Simulation summary

## monoclinic HfO2(-111) fluorinated to 18.3 F atoms/nm², F atom (bonded to W; F-W 1.83 Å; one of 4 alike) of intact adsorbed WF6, adsorbed at an areal density of 0.76/nm²
PBEsol ΔSCF on r2SCAN+rVV10 geometries results
remark: not checked against measurements; the surface is metastable, as it has a lower form; a bond of the surface opens
F 1s BE shift (reference: F attached to W in WF6 vapor): -0.19 eV

## bare Pd(111) surface, F atom (in F5W; bonded to W; F-W 1.87 Å) of the adsorbed product of the step WF6 → WF5* + F*, adsorbed at an areal density of 0.95/nm²
PBEsol ΔSCF on r2SCAN+rVV10 geometries results
remark: not checked against measurements; the product may have lower forms; a charge-transfer final state, so the main line may lie higher
ΔBE(F 1s) vs. F bonded to W in WF6(g) (adsorbate-free surface work function Φ added): -4.58 eV

## clean GaAs(110), F atom (bonded to W; one of 6 alike) of intact adsorbed WF6, adsorbed at an areal density of 0.74/nm²
r2SCAN ΔSCF on r2SCAN+rVV10 geometries results
remark: not checked against measurements; less sure, as electrons probably drifted into a level that the hole pulls down
F 1s BE shift (reference: F attached to W in WF6 vapor): -3.28 eV
F 1s BE shift due to final-state effects, referenced to F bound to W in WF6 vapor: -2.15 eV

## H/Si(110) (1 ML, one H on each top Si), F atom (in F2HN, which has no bond to the surface; bonded to N; one of 2 alike) of reacted NF3 (split into F2HN (with H from the slab, with no bond to the surface) and F (on Si)), adsorbed at an areal density of 0.80/nm²
PBEsol ΔSCF on r2SCAN+rVV10 geometries results
remark: not checked against measurements; other products may be lower; less sure, as electrons probably drifted into a level that the hole pulls down
F 1s BE shift (reference: F attached to N in NF3 vapor): -2.55 eV

## alpha-quartz GeO2 (P3121), F on O's site next to a vacancy of Ge, charge -3, atom: F with 1 Ge at 1.72 Å, part of the defect
HSE06 ΔSCF on r2SCAN geometries results
remark: such values missed their lab check, which had only other elements; an unsure alignment
F 1s binding energy minus that of fluorine substituting for oxygen in charge state +1: -3.96 eV

## α-cristobalite SiO2(101) with 4.9 single silanols per nm², F atom (bonded to Si of the surface) of reacted ClF3 (split into ClF2HO (with OH from the slab, with no bond to the surface) and F (on Si)), coverage 0.61 per nm²
r2SCAN ΔSCF on r2SCAN+rVV10 geometries results
remark: not checked against measurements; other products may be lower
F 1s BE shift from the 3-atom average of F bonded to Cl in gas-phase ClF3: -0.63 eV
ΔEIS(F 1s) relative to F bonded to Cl in gaseous ClF3, averaged over 3 such F atoms: -0.78 eV
CLS_FS of F 1s with respect to F bonded to Cl in gaseous ClF3, a mean over 3 such atoms: 0.15 eV

## clean NiAl(110), F atom (bonded to C; one of 6 alike) of intact adsorbed hexafluoroacetylacetone (enol), adsorbed at an areal density of 1.08/nm²
PBEsol ΔSCF on r2SCAN+rVV10 geometries results
remark: not checked against measurements
core-level F 1s binding-energy shift (relative to F bonded to C in gaseous Hhfac, a mean over 6 such atoms, after adding the adsorbate-free surface's work function): -2.14 eV

## clean (-111)-oriented monoclinic ZrO2 surface, F atom (bonded to C, and to Zr of the surface) of intact adsorbed CF4, adsorbed at an areal density of 0.75/nm²
HSE06 ΔSCF on r2SCAN+rVV10 geometries results
remark: not checked against measurements
F 1s BE shift (reference: F attached to C in CF4 vapor): -0.60 eV

## alpha-calcium difluoride, La_Ca-V_F pair, charge 0, atom: F with 3 Ca at 2.39 Å and 1 La at 2.42 Å, 2.4 Å from the defect
r2SCAN ΔSCF results
remark: such values missed their lab check, which had only other elements
F 1s core-level shift relative to the perfect crystal: 0.23 eV
initial-state F 1s binding-energy shift with respect to the pristine crystal: 0.49 eV
core-hole screening component of the fluorine 1s XPS chemical shift vs. the defect-free crystal: -0.26 eV

## fluorinated wurtzite ZnO(10-10) with 11.9 F per nm², F atom (bonded to 2 Zn of the surface) of reacted MoF6 (split into F5MoO (with O from the slab, on Zn) and F (on Zn)), adsorbed at an areal density of 0.75/nm²
r2SCAN ΔSCF on r2SCAN+rVV10 geometries results
remark: not checked against measurements; the surface is metastable, as it has a lower form; other products may be lower
F 1s BE shift (reference: F attached to Mo in MoF6 vapor): -1.25 eV
initial-state component of the F 1s binding energy shift with respect to F bound to Mo in gaseous MoF6: -0.06 eV
F 1s BE shift due to final-state effects, referenced to F bound to Mo in MoF6 vapor: -1.19 eV

## bare Ge(100) p(2×2) surface with tilted dimers, F atom (bonded to Ge of the surface; F-surface Ge 1.76 Å) of reacted SF4 (split into F2S (on Ge) and 2 × F (on Ge)), adsorbed at an areal density of 0.78/nm²
HSE06 ΔSCF on r2SCAN+rVV10 geometries results
remark: not checked against measurements; other products may be lower
F 1s BE shift from the 4-atom average of F bonded to S in gas-phase SF4: -5.15 eV